Task: estimate the HSE06 on r2SCAN geometries result for an O atom (bonded to 1 In, 1 Ga and 1 Zn; 2.67 Å from the defect) at an O vacancy holding two H (charge 0; as two H on metals; the missing O was bonded to 3 In and 1 Ga; nearest metals Ga at 1.7 Å, In at 2.1 Å, In at 2.3 Å, In at 2.6 Å and Zn at 3.4 Å) in InGaZnO4 (amorphous) (remark: such values missed their lab check; a learned potential made the glass; the sign means little, as η is near 1).
Answer: C_Q(¹⁷O) 5.47 MHz